Compound & Space group & Method & Mean density of states in a window of roughly ±0.2 eV centred on E_F [states/eV per atom] \\
\hline
Hf2Ir & I4/mcm & HSE06 & 0.658 \\